Computed values

TiRb₂Cl₅ (P4/mmm) / MACE-MPA-0 (machine-learned potential) / ΔEf -1.94 eV per atom